Computed values

* Al10Pt4NbTa in Cmmm: PET-OMat-S (machine-learned potential) (remark: doubtful: the cells may differ in a second way, such as a distortion that only some of them made, so their differences needn't come from the stated change) E_mix (ref. NbPt2Al5 and TaPt2Al5, both I4/mmm) 10.35 meV per atom